Simulation summary

| compound | space group | system | measured | functional | remark | result |
|---|---|---|---|---|---|---|
| rhombohedral ZrLa2SrO6 | R3, No. 146 | nitrogen incorporated on the oxygen sublattice (N_O) (next to 1 Zr), N doping level: 16.7% | - | LDA | - | total magnetic moment per cell 1 μ_B; largest on-site spin moment 0.621 μ_B |
| galena (PbS) | Fm-3m | W substituting for Pb, 1 in 16 | - | vdW-DF2 | - | substitutional energy 3.53 eV |
| WSTe | F-43m | - | - | LDA | - | DOS within ~0.4 eV of E_F 0.660 states/eV per atom |
| Ta3Ni4 | I4/mmm | (100) surface, 7.8 Å film | - | HSE06 | doubtful: it includes the strain energy of another functional's geometry | γ_surf 3.14 J m⁻² |
| tetragonal U2N2Te | I4/mmm, No. 139 | (101) face, slab thickness = 11.0 Å | - | HSE06 | - | largest on-site spin moment 1.612 μ_B |
| monoclinic Hg5BeTe6 | Cm, No. 8 | - | - | rev-vdW-DF2 | - | calculated occupied-unoccupied gap 0.000 eV |
| tetragonal CoRhTi4 | P4/mmm, No. 123 | - | - | HSE06 | - | calculated band gap E_g 0.00 eV |
| TiVZn4 | P4/mmm | - | - | WC | - | calculated band gap E_g 0.00 eV |
| hexagonal InCuY | P-62m, No. 189 | (10-10) face, slab thickness = 6.4 Å | - | HSE06 | doubtful: it includes the strain energy of another functional's geometry | γ_surf 1.44 J m⁻² |
| In2AlP3 | Cmc21 | (110) surface, 11.9 Å film | - | PBEsol | - | calculated band gap E_g 1.59 eV |
| Ti4SnC2P | P-6m2 | (11-20) surface, 4.7 Å film | - | r²SCAN+D3(BJ)-ATM | - | DOS within ~0.2 eV of E_F 0.594 states/eV per atom |
| tetragonal ZnIr2Cr | P4/mmm, No. 123 | - | - | PET-OMat-S (machine-learned potential) | - | isotropic shear modulus μ (Hill approximation) 106.5 GPa; Hill-averaged Young's modulus 276.9 GPa; C11 435.8 GPa; C12 94.94 GPa; C13 178.8 GPa; C33 300.5 GPa |
| MnCoB2 | Pmc21 | - | - | HSE06 | - | DOS within ~0.4 eV of E_F 0.210 states/eV per atom; spin polarization near the Fermi level 13.60 %; largest on-site spin moment 3.067 μ_B |
| ZnIn2Se4 | I41/amd | Ag substituting for Zn, 1 in 4 | undoped ZnIn2Se4 (phase not stated): band gap = 1.82 eV (one of three discrepant reported values) | r2SCAN | - | calculated widest band gap in the vicinity of the Fermi level 0.641 eV; calculated occupied-unoccupied gap 0.000 eV |
| tetragonal AlBiO3 | P4mm, No. 99 | cadmium incorporated on the aluminum sublattice (Cd_Al), 1 out of 8 | - | r2SCAN | doubtful: the moment doesn't fit the electron count, so bands are partly filled on this k-mesh | total magnetic moment per cell 0.625 μ_B; largest on-site spin moment 0.059 μ_B |
| monoclinic ZrMgGe2O7 | C2, No. 5 | neutral hydrogen interstitial (H_i), 33-site supercell, all Δμ = 0 relative to the elemental phases | - | PBEsol | - | ΔE_f 2.32 eV |
| rhombohedral ordered Sr0.375Ca0.625 | R-3m, No. 166 | - | - | PBEsol | - | atomic volume 44.6 A^3/atom |
| orthorhombic CdZnCa4N4 | Cmmm, No. 65 | - | - | PBEsol | - | compression modulus 85 GPa |
| tetragonal Zn6NiMn | P4/mmm, No. 123 | - | - | PBEsol+DMFT | - | long-time d-shell moment in the paramagnet (maximum over sites) 2.495 μ_B; maximum short-time (τ = 0) d-shell moment 2.852 μ_B |
| orthorhombic GaLuO3 | - | - | - | HSE12s+SOC | - | calculated E_g (direct) 6.096 eV |
| CaAu2GaAl | I-4m2 | (100) surface, 6.2 Å film | - | r2SCAN | - | vacuum work function 3.77 eV |
| orthorhombic MoTa3 | Pmma, No. 51 | (100) face, slab thickness = 11.5 Å | - | HSE06 | - | calculated band gap E_g 0.00 eV |
| tetragonal Cu2Au | I41/amd, No. 141 | (001) face, slab thickness = 23.0 Å | - | HSE06 | - | vacuum work function 4.61 eV |
| tetragonal GaInRu4Fe2 | P4/mmm, No. 123 | - | - | PBEsol | - | DOS within ~0.4 eV of E_F 0.930 states/eV per atom; spin polarization near the Fermi level 28.87 %; largest on-site spin moment 2.892 μ_B |
| monoclinic Cu2RuO5 | C2/m, No. 12 | neutral antisite ruthenium on the copper sublattice (Ru_Cu) (4-fold site), 32 atoms/cell | - | r2SCAN | - | DOS within ~0.4 eV of E_F 0.597 states/eV per atom |
| hexagonal AlZr4N3 | P63/mmc, No. 194 | sulfur incorporated on the nitrogen sublattice (S_N) (site 1 of 2), 1 out of 18 | - | optPBE-vdW | - | DOS within ~0.4 eV of E_F 0.304 states/eV per atom |
| trigonal W3TaSe6Te2 | P3m1, No. 156 | chlorine incorporated on the selenium sublattice (Cl_Se) (site 6 of 6), 1 out of 18 | - | r²SCAN+rVV10+SOC | doubtful: it includes the strain energy of another functional's geometry | substitutional energy 0.96 eV |
| monoclinic CoTeBr | Cm, No. 8 | neutral tellurium vacancy (V_Te), 36 atoms/cell | - | HSE06 | doubtful | total magnetic moment per cell 4 μ_B |
| hexagonal PdEuP | P63/mmc, No. 194 | (11-20) face, slab thickness = 4.1 Å | - | r2SCAN | - | magnetic moment per atom 2.24 μB per atom |
| tetragonal NiIrCaP2 | I-4m2, No. 119 | - | - | optB88-vdW | - | DOS within ~0.2 eV of E_F 0.653 states/eV per atom |
| monoclinic CdSbO2Cl | P21/m, No. 11 | (010) face, slab thickness = 12.0 Å | - | HISS+SOC | - | CBM depth below vacuum 2.82 eV |
| tetragonal Zn2MgS3 | I-4m2, No. 119 | neutral sulfur vacancy (V_S) (next to 4 Zn), 30-site supercell, all Δμ = 0 relative to the elemental phases | - | PBEsol+D3(BJ) | doubtful: it includes the strain energy of another functional's geometry | ΔE_f 4.31 eV |